DFT results

1. initially clean amorphous HfO2 after adsorption of 0.8 HF/nm², reaction HF(g) → HF(surface, split or whole), 1.20 nm² surface cell: RPBE//r2SCAN+rVV10 (remark: not checked against measurements; one patch of a glass that a learned potential made) mean ΔE_rxn from zero up to this coverage -2.10 eV
2. WO2(CH3)Cl(a) → WO2Cl(a) + CH3(a) on the tungsten (110) surface: harmonic transition-state theory on RPBE//rev-vdW-DF2 (remark: an earlier saddle may be higher; the saddle is mainly another motion than the bond's breaking) log10 of the forward rate constant in s⁻¹ at 200 °C 5.1, log10 of the forward rate constant in s⁻¹ at 300 °C 6.3, log10 of the forward rate constant in s⁻¹ at 400 °C 7.2, log10 of the reverse reaction rate per site in s⁻¹ at unit coverages and 300 °C 3.4
3. aqueous conversion of [Hf(C2H3O2)(OH)3(H2O)2] (distorted octahedral, singlet, ligand bound by 1 carboxyl O) to [Hf(C2H3O2)(OH)3(H2O)2] (pentagonal bipyramidal, singlet, ligand bound by 2 carboxyl O), ligand, in any protonation state: acetate: ωB97M-V/SMD//B3LYP-D4 with no outer waters (remark: not checked against measurements) standard ΔG at 25 °C 6.2 kJ mol⁻¹
4. monoclinic IGZO (InGaZnO4) (P2/m), Au_Ga, Ga and Zn ordered in rows, charge 0, atom: Zn with 5 O at 1.91 to 2.42 Å, 3.7 Å from the defect: HSE06 ΔSCF on r2SCAN geometries (remark: such values missed their lab check, which had only other elements) EB(Zn 2p) − EB(Zn 2p, perfect crystal) -0.28 eV